{"compound": "Ti₂N (titanium nitride)", "space_group": "P4₂/mnm, No. 136", "system": "Fe solute, chemical potentials bounded by the elemental phases or spontaneous vacancy formation, competing compounds not considered", "method": "optB86b-vdW on r2SCAN geometries", "remark": "not checked against measurements", "equilibrium activation energy for diffusion by the interstitial mechanism, relative to its most stable site (Ti-rich limit) [eV]": 1.43, "equilibrium activation energy for diffusion by the interstitial mechanism, relative to its most stable site (N-rich limit) [eV]": 3.36}
{"compound": "MoSi2", "space_group": "I4/mmm", "system": "dissolved Be, rich limits set by the pure elements or spontaneous vacancies, ignoring other compounds", "method": "optB86b-vdW on r2SCAN geometries", "remark": "not checked against measurements; may not be converged with the cell's size; this route is in doubt", "equilibrium activation energy for diffusion by the interstitial mechanism, relative to its most stable site (Mo-rich limit) [eV]": 4.99, "equilibrium activation energy for diffusion by the interstitial mechanism, relative to its most stable site (Si-rich limit) [eV]": 4.30}
{"compound": "WC (tungsten carbide)", "space_group": "P6̄m2, No. 187", "system": "Sn solute, chemical potentials bounded by the elemental phases or spontaneous vacancy formation, competing compounds not considered", "method": "optB86b-vdW on r2SCAN geometries", "remark": "not checked against measurements", "equilibrium activation energy for diffusion by the interstitial mechanism, relative to its most stable site (W-rich limit) [eV]": 10.33, "equilibrium activation energy for diffusion by the interstitial mechanism, relative to its most stable site (C-rich limit) [eV]": 10.82}
{"compound": "ZrSi₂ (zirconium silicide)", "space_group": "Cmcm, No. 63", "system": "Nb solute, chemical potentials bounded by the elemental phases or spontaneous vacancy formation, competing compounds not considered", "method": "r2SCAN", "remark": "not checked against measurements", "equilibrium activation energy for diffusion by the interstitial mechanism, relative to its most stable site (Zr-rich limit) [eV]": 3.81, "equilibrium activation energy for diffusion by the interstitial mechanism, relative to its most stable site (Si-rich limit) [eV]": 5.34}
{"compound": "TiSi₂ (titanium silicide)", "space_group": "Cmcm, No. 63", "system": "Al solute, chemical potentials bounded by the elemental phases or spontaneous vacancy formation, competing compounds not considered", "method": "PBEsol on r2SCAN geometries", "remark": "not checked against measurements", "equilibrium activation energy for diffusion by the interstitial mechanism, relative to its most stable site (Ti-rich limit) [eV]": 6.33, "equilibrium activation energy for diffusion by the interstitial mechanism, relative to its most stable site (Si-rich limit) [eV]": 5.32}
{"compound": "Ta₂N (tantalum nitride)", "space_group": "P3̄1m, No. 162", "system": "Os solute, chemical potentials bounded by the elemental phases or spontaneous vacancy formation, competing compounds not considered", "method": "PBEsol on r2SCAN geometries", "remark": "not checked against measurements", "equilibrium activation energy for diffusion by the interstitial mechanism, relative to its most stable site (Ta-rich limit) [eV]": 5.70, "equilibrium activation energy for diffusion by the interstitial mechanism, relative to its most stable site (N-rich limit) [eV]": 7.28}
{"compound": "NiSi₂ (nickel silicide)", "space_group": "Fm3̄m, No. 225", "system": "Ti solute, chemical potentials bounded by the elemental phases or spontaneous vacancy formation, competing compounds not considered", "method": "optB86b-vdW on r2SCAN geometries", "remark": "not checked against measurements; this route is in doubt", "equilibrium activation energy for diffusion by the interstitial mechanism, relative to its most stable site (Ni-rich limit) [eV]": 5.03, "equilibrium activation energy for diffusion by the interstitial mechanism, relative to its most stable site (Si-rich limit) [eV]": 4.57}
{"compound": "MoC (molybdenum carbide)", "space_group": "P6̄m2, No. 187", "system": "Ag solute, chemical potentials bounded by the elemental phases or spontaneous vacancy formation, competing compounds not considered", "method": "PBEsol on r2SCAN geometries", "remark": "not checked against measurements", "equilibrium activation energy for diffusion by the interstitial mechanism, relative to its most stable site (Mo-rich limit) [eV]": 8.01, "equilibrium activation energy for diffusion by the interstitial mechanism, relative to its most stable site (C-rich limit) [eV]": 8.46}